Calculated properties

* La2InGe2 (P4/mbm), Hg substitutional on In, 1 in 6: DFT (r2SCAN) density of states within about 0.4 eV of the Fermi level 0.432 states/eV per atom
* Mg4AgGa5 (P4/mmm): PET-OMat-S (machine-learned potential) volume 18.8 Å³/atom
* ordered Cd0.8Zn0.2Se0.4Te0.6 (C2), I substitutional on Te (site 3 of 3), 1 in 9: DFT (LDA) (remark: doubtful: it includes the strain energy of another functional's geometry) substitution energy 0.52 eV
* Mg2ScSn3 (Cmmm): DFT (PBEsol) volume 22.5 Å³/atom
* La2Cu3Ga4Al (P-4m2), Hf substituting for La, 1 in 8: BEEF-vdW density of states within about 0.4 eV of the Fermi level 0.456 states/eV per atom
* Sn3Bi6Sb2As (C2/m): optPBE-vdW calculated band gap 0.00 eV
* Sr3Co2RhIr3Ge6 (F222): MS-PBEl calculated band gap 0.00 eV
* ordered Mg0.5Cd0.25Zn0.25Te (I-42m), neutral missing Cd atom, 32-atom cell: SOGGA (remark: doubtful: the moment doesn't fit the electron count, so bands are partly filled on this k-mesh) net spin moment of the cell 1.494 μB, largest spin moment on one atom 0.202 μB